| compound | system | method | remark | reactant adsorption energy (negative if bound) [eV] | E(separated products) − E(separated reactants) [eV] | overall reaction energy at the best site found, separated reactants to separated products [eV] | reaction energy from separated reactants to adsorbed products, before desorption [eV] | desorption energy of the gaseous product [eV] |
|---|---|---|---|---|---|---|---|---|
| OH-terminated anatase TiO₂(001) with 4.7 terminal OH groups per nm² | reaction O-H* + Ti(C5Me5)(OMe)3 → O-Ti(OMe)3* + C5Me5H (first ligand exchange), slab model with a 1.28 nm² lateral cell | r2SCAN+rVV10 | not checked against measurements | -1.39 | -0.59 | -1.36 | -0.63 | 0.04 |